[r²SCAN] Nd3ON2(01-14) surface in P-3m1: surface energy σ = 1.06 J/m2
[r²SCAN] Li8Sb(01-13) surface in P-3m1: surface energy σ = 0.56 J/m2
[r²SCAN] Pb3WN4(321) surface in I-43m: surface energy σ = 0.31 J/m2
[r2SCAN+rVV10] Ag2Mg5Cd3I18(11-1) surface in C2: surface energy σ = 0.19 J/m2
[r²SCAN] CaGeO3 perovskite(120) surface in Pnma: surface energy σ = 1.15 J/m2
[r2SCAN+rVV10] Sb2Te(0001) surface in P-3m1: surface energy σ = 0.26 J/m2
[r2SCAN+rVV10] Cs4Fe3AuAl3H18 in P-1, (140) surface, no spin: surface energy σ = 0.21 J/m2
[r²SCAN] ZnGaGeN3 in P21, (001) surface: surface energy σ = 1.81 J/m2
[r²SCAN] YThB5(111) surface in Pc: surface energy σ = 1.54 J/m2
[r²SCAN] CsSnSb(210) surface in Pnma: surface energy σ = 0.14 J/m2
[r²SCAN] Mn4GeSi3 in P21, (100) surface: surface energy σ = 1.56 J/m2
[r²SCAN] Li3Ag2Zn4(01-11) surface in P-3m1: surface energy σ = 0.89 J/m2
[r2SCAN+rVV10] Cs2CdGeTe4(100) surface in Pca21: surface energy σ = 0.34 J/m2
[r2SCAN+rVV10] KNaCl2(21-34) surface in R-3m: surface energy σ = 0.32 J/m2
[r2SCAN+rVV10] Ba3SnS(201) surface in Pnma (remark: may be polar): surface energy σ = 0.60 J/m2
[r²SCAN] Ti2Nb3Al in P-3m1, (0001) surface: surface energy σ = 2.16 J/m2
[r²SCAN] K4HgGa12Sb4P6 in I-43m, (110) surface: surface energy σ = 0.53 J/m2
[r²SCAN] alpha-ThSi2-type LaSi2(105) surface in I41/amd: surface energy σ = 0.75 J/m2
[PBEsol] Zn(OH)2·H2O in P1, (010) surface: surface energy σ = 0.30 J/m2
[r²SCAN] CoGa(0001) surface in R-3m: surface energy σ = 1.68 J/m2
[r²SCAN] K2MgS2(010) surface in Ibam: surface energy σ = 0.25 J/m2
[r2SCAN+rVV10] Ag3CuSi2Te6(100) surface in P1: surface energy σ = 0.38 J/m2
[r²SCAN] HfTiO4(141) surface in Pca21: surface energy σ = 1.28 J/m2
[PBEsol] Mg2Rh3Sb(12-32) surface in R-3m: surface energy σ = 1.42 J/m2